Calculated properties

According to LAK on r2SCAN geometries, a Ga atom (bonded to 4 O; 2.67 Å from the defect) at interstitial H (charge -1; as H on metal; nearest metals Zn at 1.6 Å, Zn at 1.7 Å, Ga at 2.7 Å, Zn at 3.0 Å and Ga at 3.5 Å) in gallium zinc oxide (amorphous, 1 Ga per 2 Zn) (remark: such values missed their lab check; a learned potential made the glass; usually not the lowest form at this charge; includes a lasting rearrangement of the glass) has a ⁷¹Ga quadrupole coupling constant (C_Q) of 18.9 MHz.
At the LAK on r2SCAN geometries level, a Ga atom (bonded to 5 O at 1.81 to 2.02 Å) in amorphous-phase Ga2O3 (non-defective cell, melt-quench realization 8) (remark: such values missed their lab check; a learned potential made the glass) shows a ⁷¹Ga quadrupole coupling constant (C_Q) of -26.6 MHz.
At the r2SCAN with semicore states level, a Ga atom (bonded to 5 O at 1.83 to 2.09 Å) in indium gallium oxide (amorphous, 2 In per 1 Ga) (non-defective cell, melt-quench realization 4) (remark: such values missed their lab check; a learned potential made the glass) shows a ⁷¹Ga quadrupole coupling constant (C_Q) of 14.0 MHz.
At the DFT-r2SCAN level, a Ga atom (bonded to 5 O; 2.48 Å from the defect) at an O vacancy holding one H (charge -1; as H on metal; the missing O was bonded to 4 Ga; nearest metals Ga at 1.4 Å, Ga at 1.8 Å, Ga at 2.3 Å, Ga at 2.5 Å and Ga at 3.3 Å) in indium gallium oxide (amorphous, 1 In per 5 Ga) (remark: such values missed their lab check; a learned potential made the glass; it may ionize in a larger cell; metals trap two of the electrons, and in HSE06 such forms are almost never as stable as charge +1) shows a ⁷¹Ga quadrupole coupling constant (C_Q) of -15.3 MHz and an asymmetry parameter of the nuclear quadrupole interaction of 0.41.
According to DFT-r2SCAN, a Ga atom (bonded to 4 O; 3.81 Å from the defect) at an O vacancy holding one H (charge -1; as H on metal; the missing O was bonded to 1 Ga and 3 Zn; nearest metals Zn at 1.7 Å, Ga at 1.7 Å, Zn at 1.8 Å, Zn at 2.1 Å and Zn at 3.7 Å) in gallium zinc oxide (amorphous, 1 Ga per 1 Zn) (remark: such values missed their lab check; a learned potential made the glass; it may ionize in a larger cell; metals trap two of the electrons) has a ⁷¹Ga quadrupole coupling constant (C_Q) of -11.3 MHz and an asymmetry parameter of the nuclear quadrupole interaction of 0.51.
At the LAK on r2SCAN geometries level, a Ga atom (bonded to 4 O at 1.83 to 1.86 Å) in a-In–Ga–Zn–O with cation ratio In:Ga:Zn = 1:3:2 (non-defective cell, melt-quench realization 6) (remark: such values missed their lab check; a learned potential made the glass) shows a ⁷¹Ga quadrupole coupling constant (C_Q) of 6.8 MHz.
At the r2SCAN with semicore states level, a Ga atom (bonded to 5 O at 1.83 to 2.13 Å) in amorphous Ga-Zn oxide (Ga:Zn = 2:1) (defect-free, quenched sample 6) (remark: such values missed their lab check; a learned potential made the glass) shows a ⁷¹Ga quadrupole coupling constant (C_Q) of -13.0 MHz.
According to LAK on r2SCAN geometries, a Ga atom (bonded to 4 O; 3.17 Å from the defect) at interstitial H (charge +1; as a hydroxyl; nearest metals Zn at 2.4 Å, Ga at 2.5 Å, Ga at 2.5 Å, In at 2.7 Å and In at 2.8 Å) in a-In–Ga–Zn–O with cation ratio In:Ga:Zn = 1:4:1 (remark: such values missed their lab check; a learned potential made the glass) has a ⁷¹Ga quadrupole coupling constant (C_Q) of 10.7 MHz.
According to DFT-r2SCAN, a Ga atom (bonded to 4 O; 2.90 Å from the defect) at an O vacancy (charge 0; the missing O was bonded to 3 Ga; nearest metals Ga at 1.5 Å, Ga at 1.5 Å, Ga at 2.4 Å, Ga at 2.9 Å and Ga at 3.3 Å) in amorphous Ga-Zn oxide (Ga:Zn = 5:1) (remark: such values missed their lab check; a learned potential made the glass) has a ⁷¹Ga quadrupole coupling constant (C_Q) of 28.1 MHz and an asymmetry parameter of the nuclear quadrupole interaction of 0.31.
According to r2SCAN with semicore states, a Ga atom (bonded to 4 O at 1.83 to 1.87 Å) in indium gallium oxide (amorphous, 1 In per 2 Ga) (non-defective cell, melt-quench realization 8) (remark: such values missed their lab check; a learned potential made the glass) has a ⁷¹Ga quadrupole coupling constant (C_Q) of -13.2 MHz.
According to DFT-r2SCAN, a Ga atom (neighbours O at 1.80, 1.85 and 1.89 Å; H at 1.64 Å; nearest metal In at 3.36 Å; 1.64 Å from the defect) at interstitial H (charge -1; as H on metal; nearest metals Ga at 1.6 Å, In at 2.0 Å, In at 3.1 Å, In at 3.3 Å and In at 3.4 Å) in a-In–Ga–Zn–O with cation ratio In:Ga:Zn = 4:1:1 (remark: such values missed their lab check; a learned potential made the glass; usually not the lowest form at this charge; includes a lasting rearrangement of the glass; the sign means little, as η is near 1) has a ⁷¹Ga quadrupole coupling constant (C_Q) of 11.8 MHz and an asymmetry parameter of the nuclear quadrupole interaction of 0.97.
At the LAK on r2SCAN geometries level, a Ga atom (bonded to 4 O; 3.88 Å from the defect) at interstitial H (charge +1; as a hydroxyl; nearest metals Zn at 2.5 Å, In at 2.7 Å, Zn at 2.7 Å, In at 2.8 Å and In at 3.5 Å) in a-In–Ga–Zn–O with cation ratio In:Ga:Zn = 2:1:2 (remark: such values missed their lab check; a learned potential made the glass; includes a lasting rearrangement of the glass) shows a ⁷¹Ga quadrupole coupling constant (C_Q) of -12.0 MHz.
At the DFT-r2SCAN level, a Ga atom (with a share of the trapped electrons; neighbours O at 1.83, 1.85 and 1.85 Å; nearest metal In at 2.79 Å; 1.63 Å from the defect) at an O vacancy with one H 4.3 Å away (charge -1; as H on metal; the missing O was bonded to 1 In and 2 Ga; the metals nearest to the vacant site are Ga at 1.6 Å, Ga at 1.7 Å, In at 1.8 Å, Ga at 2.7 Å and Ga at 4.2 Å) in indium gallium oxide (amorphous, 1 In per 1 Ga) (remark: such values missed their lab check; a learned potential made the glass; metals trap two of the electrons, and in HSE06 such forms are almost never as stable as charge +1; the sign means little, as η is near 1) shows a ⁷¹Ga quadrupole coupling constant (C_Q) of 12.2 MHz and an asymmetry parameter of the nuclear quadrupole interaction of 0.87.
At the LAK on r2SCAN geometries level, a Ga atom (bonded to 5 O; 3.21 Å from the defect) at an O vacancy holding two H (charge 0; as two H on metals; the missing O was bonded to 1 In and 2 Ga; nearest metals Ga at 1.8 Å, In at 2.2 Å, Ga at 2.4 Å, Ga at 3.4 Å and Ga at 3.8 Å) in a-In–Ga–Zn–O with cation ratio In:Ga:Zn = 2:3:1 (remark: such values missed their lab check; a learned potential made the glass) shows a ⁷¹Ga quadrupole coupling constant (C_Q) of 18.0 MHz.
According to DFT-r2SCAN, a Ga atom (bonded to 4 O and 1 H; to 4 O without the defect; 1.89 Å from the defect) at interstitial H (charge -1; as H on metal; nearest metals Zn at 1.7 Å, Ga at 1.9 Å, Ga at 2.8 Å, In at 2.8 Å and Zn at 2.9 Å) in a-In–Ga–Zn–O with cation ratio In:Ga:Zn = 1:3:6 (remark: such values missed their lab check; a learned potential made the glass; usually not the lowest form at this charge) has a ⁷¹Ga quadrupole coupling constant (C_Q) of 17.5 MHz and an asymmetry parameter of the nuclear quadrupole interaction of 0.47.
According to HSE06 on r2SCAN geometries, a Ga atom (bonded to 4 O; 3.53 Å from the defect) at an O vacancy (charge +2; the missing O was bonded to 1 Ga and 3 Zn; nearest metals Zn at 2.3 Å, Zn at 2.4 Å, Zn at 2.6 Å, Ga at 3.0 Å and Zn at 3.4 Å) in a-In–Ga–Zn–O with cation ratio In:Ga:Zn = 2:1:3 (remark: such values missed their lab check; a learned potential made the glass) has a ⁷¹Ga quadrupole coupling constant (C_Q) of 6.2 MHz.